Relaxed structures from a DFT study of Ir on Pd's site at the 1/2⟨110⟩ edge dislocation in Pd (Fm-3m)

They can include metastable forms and reference structures, such as a clean host or a free molecule. Learned potentials proposed many of the starting structures, and made any amorphous part.

The defect in the dipole's cell (IrPd743), relaxed in PBEsol with the first 502 atoms held:
744
Lattice="42.7653 0 0 0.0709 26.8455 2.3746 0 0 9.4982" pbc="T T T"
Pd 19.952 1.072 0.744
Pd 17.099 1.223 0.717
Pd 42.672 1.163 0.729
Pd 2.759 1.301 0.702
Pd 5.615 1.403 0.681
Pd 8.49 1.445 0.675
Pd 11.375 1.429 0.677
Pd 14.242 1.353 0.69
Pd 28.56 7.422 0.691
Pd 31.296 7.415 0.692
Pd 34.032 7.45 0.688
Pd 25.825 7.469 0.686
Pd 36.768 7.527 0.678
Pd 23.094 7.56 0.677
Pd 17.703 7.836 0.699
Pd 2.09 7.926 0.721
Pd 25.638 0.809 0.789
Pd 22.799 0.926 0.769
Pd 15.075 7.994 0.783
Pd 4.701 8.055 0.832
Pd 12.482 8.064 0.921
Pd 9.889 8.043 1.013
Pd 7.291 8.064 0.969
Pd 1.243 3.424 1.444
Pd 15.761 3.484 1.424
Pd 4.111 3.552 1.403
Pd 7.01 3.616 1.367
Pd 9.948 3.619 1.358
Pd 12.875 3.589 1.381
Pd 29.904 2.946 1.537
Pd 27.099 2.981 1.532
Pd 32.707 2.965 1.535
Pd 35.514 3.035 1.523
Pd 24.288 3.066 1.517
Pd 38.33 3.146 1.502
Pd 21.464 3.19 1.493
Pd 18.623 3.336 1.463
Pd 41.16 3.28 1.475
Pd 27.237 9.691 1.487
Pd 24.538 9.759 1.493
Pd 21.853 9.876 1.502
Pd 19.187 10.027 1.525
Pd 40.721 9.968 1.505
Pd 0.616 10.122 1.538
Pd 16.535 10.191 1.566
Pd 3.267 10.27 1.586
Pd 5.924 10.349 1.65
Pd 13.882 10.313 1.624
Pd 22.004 16.691 1.582
Pd 19.348 16.853 1.617
Pd 16.674 16.993 1.633
Pd 3.171 17.056 1.639
Pd 5.872 17.128 1.643
Pd 11.281 17.143 1.644
Pd 13.982 17.092 1.639
Pd 8.577 17.154 1.645
Pd 11.226 10.348 1.686
Pd 8.577 10.352 1.699
Pd 8.475 5.786 1.98
Pd 11.438 5.781 2
Pd 14.426 5.729 2.107
Pd 5.493 5.775 2.059
Pd 39.642 5.413 2.242
Pd 20.17 5.457 2.229
Pd 42.453 5.544 2.21
Pd 17.334 5.599 2.187
Pd 2.546 5.68 2.16
Pd 25.754 5.236 2.28
Pd 28.529 5.183 2.29
Pd 31.3 5.176 2.292
Pd 34.073 5.216 2.284
Pd 22.97 5.331 2.259
Pd 36.852 5.298 2.267
Pd 23.247 12.076 2.317
Pd 20.579 12.222 2.337
Pd 4.317 26.004 2.342
Pd 12.827 26.043 2.337
Pd 7.152 26.075 2.332
Pd 9.99 26.089 2.332
Pd 17.918 12.384 2.362
Pd 1.894 12.47 2.375
Pd 15.253 12.525 2.39
Pd 4.564 12.58 2.404
Pd 7.238 12.622 2.434
Pd 9.909 12.623 2.443
Pd 12.581 12.602 2.422
Pd 20.831 19.043 2.447
Pd 4.473 19.346 2.444
Pd 15.414 19.299 2.449
Pd 7.209 19.397 2.438
Pd 9.945 19.406 2.438
Pd 12.681 19.374 2.441
Pd 24.215 25.512 2.43
Pd 21.361 25.654 2.402
Pd 18.509 25.806 2.376
Pd 1.48 25.888 2.362
Pd 15.665 25.943 2.352
Pd 18.136 19.185 2.457
Pd 9.933 1.444 3.05
Pd 21.734 7.62 3.048
Pd 38.132 7.58 3.047
Pd 40.849 7.706 3.042
Pd 21.376 0.997 3.132
Pd 18.526 1.148 3.105
Pd 41.248 1.09 3.115
Pd 1.333 1.235 3.09
Pd 15.671 1.293 3.078
Pd 4.186 1.359 3.065
Pd 7.05 1.432 3.051
Pd 12.811 1.399 3.056
Pd 27.192 7.44 3.064
Pd 29.928 7.414 3.066
Pd 32.664 7.428 3.065
Pd 24.458 7.51 3.056
Pd 35.4 7.484 3.058
Pd 0.767 7.849 3.065
Pd 19.036 7.759 3.056
Pd 16.382 7.917 3.107
Pd 3.401 8 3.143
Pd 21.947 14.417 3.14
Pd 27.057 0.769 3.169
Pd 24.219 0.863 3.154
Pd 13.777 8.047 3.224
Pd 19.286 14.579 3.166
Pd 16.62 14.729 3.186
Pd 3.207 14.797 3.197
Pd 13.942 14.833 3.203
Pd 5.89 14.87 3.212
Pd 8.575 14.893 3.223
Pd 11.259 14.882 3.219
Pd 3.027 21.535 3.233
Pd 16.91 21.475 3.249
Pd 5.805 21.612 3.218
Pd 8.577 21.646 3.212
Pd 11.348 21.633 3.215
Pd 14.124 21.575 3.226
Pd 5.997 8.076 3.279
Pd 22.554 21.204 3.323
Pd 19.713 21.346 3.279
Pd 8.589 8.047 3.383
Pd 11.187 8.053 3.356
Pd 8.476 3.621 3.733
Pd 11.417 3.611 3.74
Pd 17.194 3.412 3.819
Pd 42.581 3.352 3.835
Pd 2.674 3.493 3.799
Pd 14.322 3.546 3.776
Pd 5.555 3.595 3.758
Pd 31.305 2.949 3.912
Pd 25.695 3.018 3.901
Pd 28.502 2.957 3.91
Pd 34.11 2.994 3.905
Pd 22.878 3.124 3.88
Pd 36.921 3.086 3.888
Pd 39.743 3.211 3.863
Pd 20.046 3.261 3.853
Pd 25.887 9.719 3.865
Pd 23.193 9.812 3.871
Pd 20.518 9.949 3.886
Pd 42.053 10.044 3.894
Pd 17.86 10.109 3.918
Pd 1.941 10.2 3.935
Pd 4.595 10.321 3.991
Pd 12.553 10.34 4.032
Pd 15.209 10.262 3.968
Pd 20.678 16.774 3.976
Pd 18.014 16.927 4.001
Pd 15.33 17.049 4.011
Pd 4.52 17.098 4.015
Pd 7.224 17.146 4.019
Pd 12.632 17.124 4.016
Pd 9.929 17.153 4.02
Pd 21.264 23.466 4.046
Pd 18.42 23.614 4.015
Pd 1.553 23.69 3.998
Pd 15.594 23.741 3.99
Pd 4.367 23.796 3.978
Pd 12.782 23.831 3.973
Pd 7.174 23.86 3.968
Pd 9.977 23.872 3.967
Pd 9.901 10.349 4.076
Pd 7.252 10.355 4.055
Pd 6.989 5.788 4.382
Pd 9.954 5.783 4.352
Pd 12.933 5.767 4.423
Pd 4.006 5.738 4.491
Pd 15.892 5.67 4.529
Pd 24.363 5.279 4.645
Pd 21.572 5.391 4.62
Pd 38.245 5.352 4.63
Pd 18.758 5.527 4.585
Pd 41.043 5.477 4.601
Pd 1.108 5.613 4.563
Pd 27.142 5.204 4.661
Pd 29.914 5.174 4.666
Pd 32.686 5.19 4.664
Pd 35.461 5.252 4.652
Pd 24.585 12.019 4.683
Pd 21.912 12.145 4.7
Pd 19.249 12.303 4.723
Pd 0.562 12.397 4.736
Pd 42.824 25.82 4.747
Pd 17.086 25.878 4.738
Pd 2.899 25.951 4.726
Pd 5.735 26.046 4.71
Pd 14.246 25.999 4.718
Pd 8.571 26.089 4.706
Pd 11.409 26.073 4.708
Pd 3.228 12.533 4.763
Pd 16.587 12.46 4.75
Pd 5.901 12.609 4.794
Pd 8.574 12.625 4.817
Pd 11.244 12.617 4.81
Pd 13.917 12.572 4.78
Pd 22.162 18.965 4.8
Pd 19.489 19.117 4.83
Pd 16.778 19.246 4.829
Pd 3.105 19.305 4.824
Pd 14.048 19.342 4.819
Pd 5.841 19.377 4.815
Pd 8.577 19.406 4.812
Pd 11.313 19.395 4.813
Pd 22.787 25.58 4.791
Pd 19.934 25.73 4.764
Pd 5.615 1.403 5.43
Pd 8.49 1.445 5.424
Pd 11.375 1.429 5.426
Pd 14.242 1.353 5.44
Pd 28.56 7.422 5.44
Pd 31.296 7.415 5.441
Pd 34.032 7.45 5.437
Pd 25.825 7.469 5.435
Pd 36.768 7.527 5.427
Pd 23.094 7.56 5.426
Pd 39.493 7.641 5.417
Pd 20.381 7.686 5.423
Pd 17.703 7.836 5.448
Pd 42.196 7.776 5.423
Pd 25.638 0.809 5.538
Pd 22.799 0.926 5.518
Pd 19.952 1.072 5.493
Pd 17.099 1.223 5.466
Pd 42.672 1.163 5.478
Pd 2.759 1.301 5.452
Pd 2.09 7.926 5.47
Pd 15.075 7.994 5.532
Pd 23.279 14.343 5.501
Pd 20.617 14.498 5.528
Pd 4.701 8.055 5.581
Pd 1.869 14.739 5.564
Pd 17.954 14.658 5.551
Pd 4.548 14.841 5.579
Pd 15.282 14.788 5.569
Pd 7.233 14.886 5.593
Pd 9.917 14.891 5.597
Pd 12.601 14.864 5.586
Pd 18.308 21.413 5.638
Pd 15.515 21.529 5.611
Pd 4.417 21.579 5.599
Pd 7.191 21.635 5.588
Pd 9.963 21.645 5.587
Pd 12.735 21.609 5.594
Pd 7.291 8.064 5.718
Pd 12.482 8.064 5.67
Pd 21.126 21.276 5.673
Pd 9.889 8.043 5.763
Pd 7.01 3.616 6.116
Pd 9.948 3.619 6.107
Pd 12.875 3.589 6.13
Pd 21.464 3.19 6.242
Pd 18.623 3.336 6.212
Pd 41.16 3.28 6.225
Pd 1.243 3.424 6.193
Pd 15.761 3.484 6.173
Pd 4.111 3.552 6.153
Pd 27.237 9.691 6.236
Pd 24.538 9.759 6.242
Pd 29.904 2.946 6.286
Pd 27.099 2.981 6.281
Pd 32.707 2.965 6.284
Pd 35.514 3.035 6.272
Pd 24.288 3.066 6.266
Pd 38.33 3.146 6.251
Pd 21.853 9.876 6.251
Pd 19.187 10.027 6.274
Pd 40.721 9.968 6.254
Pd 0.616 10.122 6.287
Pd 16.535 10.191 6.316
Pd 3.267 10.27 6.336
Pd 22.004 16.691 6.331
Pd 5.771 23.834 6.346
Pd 8.575 23.873 6.341
Pd 11.379 23.858 6.343
Pd 5.924 10.349 6.399
Pd 11.226 10.348 6.435
Pd 13.882 10.313 6.373
Pd 8.577 10.352 6.448
Pd 19.348 16.853 6.366
Pd 16.674 16.993 6.382
Pd 3.171 17.056 6.388
Pd 5.872 17.128 6.392
Pd 11.281 17.143 6.393
Pd 13.982 17.092 6.388
Pd 8.577 17.154 6.395
Pd 22.693 23.391 6.439
Pd 19.839 23.541 6.404
Pd 2.961 23.748 6.362
Pd 17.005 23.681 6.376
Pd 14.187 23.792 6.355
Pd 8.475 5.786 6.729
Pd 11.438 5.781 6.749
Pd 5.493 5.775 6.808
Pd 17.334 5.599 6.937
Pd 2.546 5.68 6.909
Pd 14.426 5.729 6.856
Pd 25.754 5.236 7.029
Pd 28.529 5.183 7.039
Pd 31.3 5.176 7.041
Pd 34.073 5.216 7.034
Pd 22.97 5.331 7.008
Pd 36.852 5.298 7.016
Pd 39.642 5.413 6.991
Pd 20.17 5.457 6.978
Pd 42.453 5.544 6.959
Pd 23.247 12.076 7.066
Pd 20.579 12.222 7.086
Pd 17.918 12.384 7.111
Pd 1.894 12.47 7.124
Pd 15.253 12.525 7.139
Pd 18.509 25.806 7.125
Pd 1.48 25.888 7.111
Pd 15.665 25.943 7.102
Pd 4.317 26.004 7.091
Pd 12.827 26.043 7.086
Pd 7.152 26.075 7.082
Pd 9.99 26.089 7.081
Pd 4.564 12.58 7.153
Pd 7.238 12.622 7.183
Pd 9.909 12.623 7.192
Pd 12.581 12.602 7.171
Pd 20.831 19.043 7.196
Pd 18.136 19.185 7.206
Pd 4.473 19.346 7.193
Pd 15.414 19.299 7.198
Pd 7.209 19.397 7.187
Pd 9.945 19.406 7.187
Pd 12.681 19.374 7.19
Pd 24.215 25.512 7.179
Pd 21.361 25.654 7.152
Pd 1.333 1.235 7.839
Pd 15.671 1.293 7.827
Pd 4.186 1.359 7.814
Pd 7.05 1.432 7.799
Pd 9.933 1.444 7.799
Pd 12.811 1.399 7.805
Pd 27.192 7.44 7.813
Pd 29.928 7.414 7.815
Pd 32.664 7.428 7.814
Pd 24.458 7.51 7.805
Pd 35.4 7.484 7.807
Pd 21.734 7.62 7.797
Pd 38.132 7.58 7.796
Pd 40.849 7.706 7.791
Pd 0.767 7.849 7.814
Pd 19.036 7.759 7.804
Pd 27.057 0.769 7.918
Pd 24.219 0.863 7.903
Pd 21.376 0.997 7.88
Pd 18.526 1.148 7.854
Pd 41.248 1.09 7.864
Pd 16.382 7.917 7.856
Pd 3.401 8 7.892
Pd 21.947 14.417 7.889
Pd 19.286 14.579 7.915
Pd 16.62 14.729 7.935
Pd 3.207 14.797 7.946
Pd 13.777 8.047 7.973
Pd 5.997 8.076 8.028
Pd 13.942 14.833 7.953
Pd 5.89 14.87 7.961
Pd 8.575 14.893 7.972
Pd 11.259 14.883 7.968
Pd 19.713 21.346 8.029
Pd 3.027 21.535 7.982
Pd 16.91 21.475 7.998
Pd 5.805 21.612 7.967
Pd 8.577 21.646 7.961
Pd 11.348 21.633 7.964
Pd 14.124 21.575 7.975
Pd 8.589 8.047 8.132
Pd 11.187 8.053 8.105
Pd 22.554 21.204 8.073
Pd 2.674 3.493 8.548
Pd 14.322 3.546 8.525
Pd 5.555 3.595 8.507
Pd 8.476 3.621 8.482
Pd 11.417 3.611 8.489
Pd 22.878 3.124 8.629
Pd 36.921 3.086 8.637
Pd 39.743 3.211 8.612
Pd 20.046 3.261 8.602
Pd 17.194 3.412 8.568
Pd 42.581 3.352 8.584
Pd 25.887 9.719 8.614
Pd 23.193 9.812 8.62
Pd 20.518 9.949 8.635
Pd 42.053 10.044 8.642
Pd 31.305 2.949 8.66
Pd 25.695 3.018 8.65
Pd 28.502 2.957 8.659
Pd 34.11 2.994 8.654
Pd 17.86 10.109 8.667
Pd 1.941 10.2 8.684
Pd 4.595 10.321 8.74
Pd 15.209 10.262 8.717
Pd 20.678 16.774 8.725
Pd 18.014 16.927 8.75
Pd 1.553 23.69 8.748
Pd 15.594 23.741 8.739
Pd 4.367 23.796 8.727
Pd 12.782 23.831 8.722
Pd 7.174 23.86 8.717
Pd 9.977 23.872 8.716
Pd 9.901 10.349 8.825
Pd 12.553 10.34 8.781
Pd 7.252 10.355 8.804
Pd 15.33 17.049 8.76
Pd 4.52 17.098 8.764
Pd 7.224 17.146 8.768
Pd 12.632 17.124 8.765
Pd 9.929 17.153 8.769
Pd 21.264 23.466 8.795
Pd 18.42 23.614 8.764
Pd 6.989 5.788 9.131
Pd 9.954 5.783 9.101
Pd 4.006 5.738 9.24
Pd 12.933 5.767 9.172
Pd 18.758 5.527 9.334
Pd 1.108 5.613 9.312
Pd 15.892 5.67 9.278
Pd 27.142 5.204 9.41
Pd 29.914 5.174 9.415
Pd 32.686 5.19 9.413
Pd 24.363 5.279 9.394
Pd 35.461 5.252 9.401
Pd 21.572 5.391 9.368
Pd 38.245 5.352 9.379
Pd 41.043 5.477 9.35
Pd 24.585 12.02 9.431
Pd 21.912 12.145 9.449
Pd 19.249 12.303 9.472
Pd 0.562 12.397 9.485
Pd 3.228 12.533 9.512
Pd 16.587 12.46 9.499
Pd 5.901 12.609 9.543
Pd 13.917 12.572 9.529
Pd 22.162 18.965 9.549
Pd 22.787 25.58 9.54
Pd 19.934 25.73 9.513
Pd 42.824 25.82 9.496
Pd 17.086 25.878 9.487
Pd 2.899 25.951 9.474
Pd 5.735 26.046 9.459
Pd 14.246 25.999 9.467
Pd 8.571 26.089 9.455
Pd 11.409 26.073 9.457
Pd 8.574 12.625 9.566
Pd 11.244 12.617 9.559
Pd 19.489 19.117 9.579
Pd 16.778 19.246 9.578
Pd 3.105 19.305 9.573
Pd 14.048 19.342 9.568
Pd 5.841 19.377 9.564
Pd 8.577 19.406 9.561
Pd 11.313 19.395 9.562
Pd 39.493 7.641 10.166
Pd 20.381 7.686 10.172
Pd 42.196 7.776 10.172
Pd 23.279 14.343 10.25
Pd 20.617 14.498 10.277
Pd 1.869 14.739 10.313
Pd 17.954 14.658 10.3
Pd 4.548 14.841 10.328
Pd 15.282 14.788 10.318
Pd 7.233 14.886 10.342
Pd 9.917 14.891 10.346
Pd 12.601 14.864 10.335
Pd 4.417 21.579 10.348
Pd 7.191 21.635 10.337
Pd 9.963 21.645 10.336
Pd 12.735 21.609 10.343
Pd 21.126 21.276 10.422
Pd 18.308 21.413 10.386
Pd 15.515 21.529 10.36
Pd 2.961 23.748 11.111
Pd 17.005 23.681 11.125
Pd 5.771 23.834 11.095
Pd 14.187 23.792 11.104
Pd 8.575 23.873 11.09
Pd 11.379 23.858 11.092
Pd 22.693 23.391 11.188
Pd 19.839 23.541 11.153
Pd 28.478 0.741 0.797
Pd 31.315 0.73 0.798
Pd 34.149 0.78 0.791
Pd 36.984 0.885 0.773
Pd 39.827 1.02 0.752
Pd 29.942 9.665 1.484
Pd 32.647 9.678 1.486
Pd 35.35 9.734 1.488
Pd 38.044 9.835 1.491
Pd 24.654 16.543 1.533
Pd 27.31 16.475 1.472
Pd 32.61 16.472 1.464
Pd 35.264 16.538 1.518
Pd 37.923 16.649 1.57
Pd 40.577 16.798 1.61
Pd 0.483 16.939 1.631
Pd 28.679 18.766 2.149
Pd 31.287 18.775 2.141
Ir 33.862 18.702 2.244
Pd 28.609 11.934 2.285
Pd 31.292 11.928 2.282
Pd 25.925 11.977 2.3
Pd 33.978 11.957 2.293
Pd 36.661 12.043 2.305
Pd 39.333 12.169 2.323
Pd 41.996 12.32 2.348
Pd 26.08 18.765 2.271
Pd 23.477 18.884 2.39
Pd 36.441 18.86 2.362
Pd 39.092 18.994 2.434
Pd 35.701 25.473 2.432
Pd 38.557 25.608 2.406
Pd 41.403 25.748 2.383
Pd 41.79 19.131 2.456
Pd 1.742 19.253 2.453
Pd 27.08 25.412 2.45
Pd 29.962 25.37 2.453
Pd 32.84 25.385 2.452
Pd 38.404 0.949 3.136
Pd 27.285 14.212 3.081
Pd 29.955 14.194 3.063
Pd 32.626 14.197 3.074
Pd 24.613 14.282 3.112
Pd 35.301 14.254 3.1
Pd 37.972 14.37 3.129
Pd 29.897 0.729 3.173
Pd 32.733 0.749 3.17
Pd 35.567 0.828 3.157
Pd 40.634 14.521 3.156
Pd 0.533 14.671 3.18
Pd 37.362 21.165 3.324
Pd 40.203 21.293 3.28
Pd 0.241 21.423 3.254
Pd 34.409 21.004 3.399
Pd 25.475 21.08 3.415
Pd 28.462 21.037 3.519
Pd 31.404 21.042 3.531
Pd 28.634 16.469 3.821
Pd 31.277 16.462 3.818
Pd 28.589 9.673 3.86
Pd 31.294 9.668 3.859
Pd 33.999 9.7 3.861
Pd 36.698 9.778 3.863
Pd 39.385 9.897 3.87
Pd 25.981 16.497 3.878
Pd 33.933 16.482 3.853
Pd 23.329 16.611 3.934
Pd 36.6 16.565 3.919
Pd 39.249 16.72 3.966
Pd 41.911 16.87 3.997
Pd 1.825 17.002 4.01
Pd 38.649 23.418 4.048
Pd 41.492 23.558 4.021
Pd 27.018 23.224 4.13
Pd 32.895 23.193 4.131
Pd 24.128 23.321 4.087
Pd 35.771 23.266 4.079
Pd 29.949 23.204 4.151
Pd 29.965 18.775 4.503
Pd 32.566 18.76 4.532
Pd 27.374 18.756 4.576
Pd 27.267 11.95 4.666
Pd 29.951 11.927 4.657
Pd 32.636 11.938 4.662
Pd 35.32 11.992 4.674
Pd 37.998 12.098 4.689
Pd 40.665 12.243 4.709
Pd 24.783 18.811 4.712
Pd 35.149 18.766 4.669
Pd 37.77 18.917 4.779
Pd 40.437 19.063 4.823
Pd 0.379 19.195 4.831
Pd 28.517 25.386 4.828
Pd 31.406 25.373 4.83
Pd 34.274 25.421 4.817
Pd 25.645 25.455 4.817
Pd 37.126 25.534 4.79
Pd 39.979 25.676 4.768
Pd 28.621 14.199 5.444
Pd 31.291 14.193 5.44
Pd 28.477 0.741 5.546
Pd 31.315 0.731 5.547
Pd 34.15 0.783 5.541
Pd 36.985 0.886 5.522
Pd 39.826 1.019 5.5
Pd 25.949 14.238 5.472
Pd 33.965 14.224 5.457
Pd 36.638 14.302 5.49
Pd 39.303 14.443 5.518
Pd 41.965 14.597 5.544
Pd 41.606 21.359 5.641
Pd 1.635 21.482 5.618
Pd 24 21.135 5.735
Pd 35.894 21.09 5.732
Pd 38.784 21.226 5.672
Pd 26.971 21.048 5.85
Pd 29.947 21.035 5.917
Pd 32.908 21.033 5.868
Pd 29.942 9.665 6.233
Pd 32.647 9.678 6.235
Pd 35.35 9.732 6.237
Pd 38.044 9.833 6.241
Pd 27.311 16.475 6.22
Pd 29.961 16.468 6.184
Pd 32.611 16.467 6.206
Pd 24.655 16.544 6.283
Pd 35.269 16.511 6.263
Pd 37.922 16.642 6.317
Pd 40.577 16.797 6.358
Pd 0.482 16.939 6.38
Pd 37.212 23.343 6.433
Pd 40.071 23.487 6.407
Pd 0.142 23.626 6.384
Pd 28.479 23.206 6.519
Pd 31.425 23.196 6.525
Pd 34.34 23.232 6.485
Pd 25.569 23.262 6.484
Pd 28.674 18.767 6.899
Pd 31.277 18.767 6.885
Pd 28.609 11.933 7.034
Pd 31.294 11.927 7.032
Pd 25.925 11.977 7.049
Pd 33.979 11.957 7.042
Pd 33.861 18.747 6.993
Pd 26.083 18.765 7.021
Pd 36.66 12.039 7.056
Pd 39.332 12.168 7.073
Pd 41.996 12.321 7.097
Pd 36.452 18.841 7.116
Pd 23.479 18.884 7.139
Pd 41.402 25.748 7.132
Pd 39.096 18.991 7.182
Pd 41.786 19.13 7.205
Pd 1.74 19.253 7.202
Pd 27.078 25.412 7.2
Pd 29.96 25.372 7.204
Pd 32.842 25.391 7.202
Pd 35.702 25.476 7.18
Pd 38.552 25.603 7.152
Pd 27.286 14.212 7.831
Pd 29.957 14.192 7.813
Pd 32.628 14.198 7.821
Pd 35.302 14.253 7.849
Pd 29.897 0.727 7.921
Pd 32.732 0.748 7.92
Pd 35.566 0.828 7.907
Pd 38.405 0.951 7.886
Pd 24.613 14.282 7.861
Pd 37.97 14.371 7.88
Pd 40.633 14.521 7.906
Pd 0.533 14.671 7.929
Pd 40.199 21.293 8.029
Pd 0.24 21.422 8.003
Pd 37.354 21.159 8.066
Pd 25.473 21.08 8.162
Pd 34.425 21.056 8.166
Pd 28.462 21.036 8.267
Pd 31.433 21.023 8.286
Pd 28.589 9.672 8.608
Pd 31.294 9.667 8.608
Pd 33.999 9.7 8.612
Pd 36.698 9.779 8.613
Pd 39.385 9.898 8.62
Pd 25.983 16.498 8.627
Pd 28.637 16.468 8.569
Pd 31.285 16.46 8.559
Pd 33.942 16.473 8.605
Pd 23.329 16.611 8.683
Pd 36.596 16.576 8.665
Pd 39.248 16.72 8.714
Pd 41.91 16.87 8.746
Pd 1.824 17.002 8.759
Pd 24.128 23.321 8.836
Pd 35.785 23.29 8.833
Pd 38.646 23.417 8.794
Pd 41.491 23.558 8.769
Pd 27.018 23.223 8.879
Pd 29.952 23.195 8.898
Pd 32.892 23.192 8.889
Pd 29.972 18.771 9.25
Pd 32.574 18.73 9.319
Pd 27.378 18.755 9.328
Pd 27.267 11.95 9.415
Pd 29.951 11.925 9.405
Pd 32.635 11.939 9.411
Pd 35.321 11.995 9.424
Pd 37.997 12.102 9.439
Pd 40.665 12.243 9.459
Pd 24.785 18.811 9.461
Pd 35.155 18.796 9.454
Pd 37.778 18.919 9.529
Pd 37.13 25.54 9.542
Pd 39.979 25.676 9.516
Pd 40.439 19.064 9.575
Pd 0.379 19.195 9.58
Pd 28.517 25.384 9.577
Pd 31.404 25.369 9.578
Pd 34.272 25.424 9.567
Pd 25.646 25.455 9.566
Pd 25.949 14.238 10.22
Pd 28.622 14.199 10.193
Pd 31.294 14.2 10.19
Pd 33.965 14.221 10.211
Pd 36.632 14.321 10.242
Pd 39.301 14.445 10.267
Pd 41.964 14.597 10.292
Pd 38.789 21.23 10.42
Pd 41.607 21.36 10.39
Pd 1.635 21.481 10.366
Pd 24.001 21.135 10.484
Pd 35.926 21.121 10.474
Pd 26.967 21.048 10.597
Pd 32.945 20.986 10.631
Pd 29.936 21.033 10.657
Pd 29.958 16.469 10.933
Pd 0.142 23.626 11.132
Pd 34.338 23.228 11.233
Pd 25.569 23.263 11.234
Pd 37.224 23.355 11.191
Pd 40.074 23.489 11.157
Pd 28.481 23.205 11.268
Pd 31.432 23.181 11.264
